r²SCAN run on ZnIn2Se2S2 (C2, monoclinic) finished: effective hole mass m_h* along the direction of largest mass = 4.53 m₀, hole DOS mass = 0.89 m₀, separation ΔE between the top valence band and the next lower band at the hole band edge = 0.20 eV, closest approach in energy of the top valence band to the next lower band around the VBM = 0.12 eV
r²SCAN run on CaAc2O3Te (C2/m) (remark: or more) finished: effective hole mass m_h* along the direction of largest mass = 50 m₀
r2SCAN+rVV10 run on CsCd4Sb2I3 (P-4m2, tetragonal) (remark: or more) finished: effective hole mass m_h* along the direction of largest mass = 50 m₀
r²SCAN run on bismuth silicon oxide (Bi12SiO20) (I23, cubic) finished: effective hole mass m_h* along the direction of largest mass = 1.67 m₀, separation ΔE between the top valence band and the next lower band at the hole band edge = 0.01 eV, minimum interband spacing to the next-higher band over near-edge electron states = 0.00 eV, closest approach in energy of the top valence band to the next lower band around the VBM = 0.00 eV, energy of the lowest opposite-spin conduction state above the conduction band minimum = 0.00 eV, energy separation between the VBM and the opposite-spin valence band edge = 0.00 eV
r²SCAN run on ordered Na0.5Li0.5ZnSb (I-42d, tetragonal) finished: effective hole mass m_h* along the direction of largest mass = 0.28 m₀, separation ΔE between the top valence band and the next lower band at the hole band edge = 0.00 eV, minimum interband spacing to the next-higher band over near-edge electron states = 0.00 eV, closest approach in energy of the top valence band to the next lower band around the VBM = 0.00 eV, mean effective mass m* of the heavier charge carrier = 0.28 m₀
r2SCAN+rVV10 run on KCrSnSe4 (Pm, monoclinic) (remark: or more) finished: effective hole mass m_h* along the direction of largest mass = 50 m₀
r²SCAN run on Cs2Tl2V2O7 (P-3m1) finished: effective hole mass m_h* along the direction of largest mass = 1.66 m₀, separation ΔE between the top valence band and the next lower band at the hole band edge = 0.77 eV, minimum interband spacing to the next-higher band over near-edge electron states = 0.00 eV, closest approach in energy of the top valence band to the next lower band around the VBM = 0.67 eV, energy of the lowest opposite-spin conduction state above the conduction band minimum = 0.00 eV, energy separation between the VBM and the opposite-spin valence band edge = 0.00 eV
r²SCAN run on Pb2WO5 (C2/m, monoclinic) (remark: or more) finished: effective hole mass m_h* along the direction of largest mass = 50 m₀